Computed values

Experimentally, TiO2 (anatase, I41/amd) has a band gap of 3.2 eV (bulk value). HSE06 gives titanium oxide (TiO$_{2}$) [P3$_{1}$21] a theoretical maximum bandgap in the neighbourhood of the Fermi energy of 4.992 eV and a theoretical HOMO-LUMO gap of 4.992 eV.
PBEsol+U gives Nb substituting for Ge in Zn2HfGeO6 [R3] (1 in 4) a cell spin magnetic moment of 0.926 μB and a largest atomic spin magnetic moment of 0.604 μB.
PBEsol+D3(BJ) gives a (1 1 0)-oriented surface of rutile GeO$_{2}$ [P4$_{2}$/mnm] (12.5-Å-thick slab) an ionization potential of 7.85 eV.
r²SCAN+D3(BJ) gives Sb substituting for Se (site 3 of 5) in Hf4ZrSe10 [P-3m1] (3.33% Sb) a cell parameter a of 3.753 Å, a c lattice constant of 30.92 Å, an average distance from the dopant site to its 3 nearest neighbors of 2.876 Å and a volume change per atom of -0.107 %.